- Ba2Sr2BeO5 in P21/m: r2SCAN ρ 5.15 g/cm^3, energy relative to competing phases 90 meV atom⁻¹, atomisation energy per atom 5.39 eV per atom
- Li3CoH6 in C2/m: r2SCAN net magnetic moment μ 0.00 μB/atom
- Ti2FeIr in P4/mmm: r2SCAN maximum local magnetic moment 1.76 Bohr magnetons, net magnetization 0.15 T, spin polarization ratio at the Fermi energy (absolute value) 42 %, E(lowest non-FM order) − E(FM) 22 meV per magnetic atom
- Mg2RuO4 in P4122: r2SCAN ρ 4.69 g/cm^3, atomisation energy per atom 5.19 eV per atom
- ordered In0.6Al0.4N in P3: r2SCAN E_form -0.64 eV per atom
- Cu3Mg2SbO6 in P63/mcm: r2SCAN+U ρ 5.32 g/cm^3
- Nb2O3(SeO3)2 in R32, ISPIN = 1: r2SCAN+rVV10 ρ 4.36 g/cm^3, atomisation energy per atom 5.36 eV per atom
- PrZn3MnN4 in C2/m: r2SCAN ρ 6.66 g/cm^3, energy relative to competing phases 28 meV atom⁻¹, electronic density of states at the Fermi level N(EF) 0.08 per eV per atom
- PdIn2SiSe6 in P-1: r2SCAN+rVV10 E_form -0.54 eV per atom
- Fe3AsO6 in Cm: r2SCAN+U, by a search for non-collinear orders net magnetisation with non-collinear spins allowed 0.00 μB per formula unit
- CsVWO6 in Cc: HSE06 average volume per atom 14.7 Å^3/atom
- LaAg3Sc2O6 (11-20) surface in P63/mcm: r2SCAN VBM depth below vacuum 5.05 eV
- Cr3O5 in C2/c: r2SCAN+U ρ 4.96 g/cm^3, energy relative to competing phases 11 meV atom⁻¹, electronic density of states at the Fermi level N(EF) 0.14 per eV per atom
- Fe2CoIr3 (310) surface in Cmmm: r2SCAN workfunction 4.44 eV
- Ba2Ru2ZnSb4 in P-4m2: r2SCAN ρ 7.10 g/cm^3, energy relative to competing phases 139 meV atom⁻¹, atomisation energy per atom 3.70 eV per atom, electronic density of states at the Fermi level N(EF) 0.59 per eV per atom
- Mg4SnB2 in I4/mmm: r2SCAN average volume per atom 20.4 Å^3/atom
- VPd4Cu3 in Im-3m: r2SCAN B0 171 GPa
- MgZn3S4 in R-3: r2SCAN ρ 3.84 g/cm^3, energy relative to competing phases 159 meV atom⁻¹, atomisation energy per atom 3.24 eV per atom
- LaTiVN4 in Pna21: r2SCAN average volume per atom 14.5 Å^3/atom
- Zr2AgB3 in R-3m, compare: mixture: PBEsol against the same mixture relaxed again E(compound) − E(competing-phase mixture) in PBEsol 44 meV atom⁻¹
- HfVF6 in R-3: r2SCAN B0 7 GPa
- Ta2NbO8 in Cmm2: r2SCAN average volume per atom 14.3 Å^3/atom
- Sc5CS4 in C2/m: r2SCAN ρ 3.61 g/cm^3, energy relative to competing phases 0 meV atom⁻¹, atomisation energy per atom 5.87 eV per atom, electronic density of states at the Fermi level N(EF) 0.35 per eV per atom
- ZrSnF8 in P42/m: r2SCAN ρ 3.30 g/cm^3, energy relative to competing phases 38 meV atom⁻¹, atomisation energy per atom 4.89 eV per atom
- ScMgCF in P63mc: diffusion Monte Carlo on cohesion (with LDA's fixed nodes) DMC cohesive energy 5.06 eV per atom
- Mg5TiO6 in P31m, ISPIN = 1: r2SCAN theoretical lowest direct bandgap 0.37 eV
- LiAl(CO3)2·10H2O in P-1: r2SCAN+rVV10 rigidity modulus 16 GPa, Young modulus 41 GPa
- Cu2HgRuSe4 in P21: r2SCAN+rVV10 ρ 7.91 g/cm^3, energy relative to competing phases 57 meV atom⁻¹, electronic density of states at the Fermi level N(EF) 0.09 per eV per atom
- Y2MoN3 in Pm: r2SCAN average volume per atom 12.9 Å^3/atom
- MnAlF7 in P21/c: r2SCAN+U E_form -3.07 eV per atom
- Na2Mn2GaTe5 in C2: r2SCAN average volume per atom 32.2 Å^3/atom
- (CO2)3(Cl2) in R-3c, (13-44)-oriented surface: r2SCAN E_surf 0.01 J m-2